We ran HSE06 on r2SCAN geometries on an O atom (bonded to 1 In, 1 Ga and 2 Zn; 3.43 Å from the defect) at an O vacancy holding two H (charge +2; as one H on metal and a hydroxyl; the missing O was bonded to 3 In and 1 Ga; nearest metals In at 2.1 Å, In at 2.2 Å, Ga at 2.3 Å, In at 2.4 Å and Ga at 3.4 Å) in amorphous InGaZnO4 (remark: such values missed their lab check; a learned potential made the glass) and found that its quadrupole coupling C_Q of ¹⁷O is -2.75 MHz.